Simulation summary

## GaN (gallium(III) nitride), gold-on-gallium substitution, charge -1, spin 1/2, about C3v symmetry, nucleus: N with 3 Ga at 1.92 Å and 1 Au at 2.15 Å, 2.15 Å from the atom with the most spin
DD-PBE0 on HSE06 geometries results
¹⁴N Fermi contact hyperfine constant: 31.1 MHz
¹⁴N anisotropic hyperfine constant b (A∥ = a + 2b): 15.6 MHz
quadrupolar coupling constant C_Q for nitrogen-14: 2.07 MHz
local spin population from Voronoi analysis: 0.311 electrons